Calculated properties

HfVAl2 [P4/mmm] by r2SCAN+SOC -> mean density of states in a window of roughly ±0.2 eV centred on E_F 0.587 states/eV per atom, Fermi-surface average of v_F 3.887 10⁵ m/s
RbAlTe2 [I4/mcm], on the lattice of KAlTe2 by r²SCAN -> mean nearest-neighbour (NN) spacing 2.852 angstrom, avg. NN distance at the Rb site (10 neighbors) 3.647 angstrom
LuCuO2 [R-3m], +1% biaxial strain in the (10-10) plane by MACE-MPA-0 (machine-learned potential) -> energy relative to the unstrained structure 2.360 meV/atom, average in-plane stress (tensile positive) 2.548 GPa
cubic Hf2ZnGa [Fm-3m, #225] by DFT-LDA -> formation energy from the elements -0.3 eV atom⁻¹
hexagonal BaNiIn [P-6m2, #187] by HSE (remark: doubtful: it includes the strain energy of another functional's geometry) -> formation energy from the elements -0.1 eV atom⁻¹
tetragonal RhPt2Zn [P4/mmm, #123] by HSE -> calculated E_g 0.0 eV
CoAuCu [P3m1], +2% biaxial strain in the (11-20) plane by r²SCAN -> relative change in the (11-20) interplanar spacing -1.662 %
triclinic Au2HPS4 [P1, #1], biaxial ε_∥ = +1%, (001) plane by GGA-PBEsol -> energy relative to the unstrained structure 0.270 meV/atom, average in-plane stress (tensile positive) 0.192 GPa
Ni3Sb [P63/mmc] by r²SCAN -> formation energy from the elements -0.1 eV atom⁻¹ [measured: Ni3Sb (δ, Pmmn): formation enthalpy -75.3 kJ/mol]
hexagonal CaRu3B2 [P6/mmm, #191], in the unit cell of CaCo3B2 by MS-PBEl -> mean density of states in a window of roughly ±0.2 eV centred on E_F 0.736 states/eV per atom
triclinic HgTlAlSeTe3 [P1, #1] by HSE -> calculated direct gap E_g,dir 1.179 eV
trigonal CrHfAs2 [P-3m1, #164], biaxial ε_∥ = +2%, (0001) plane by GGA-PBEsol -> V/N 18 Å3/atom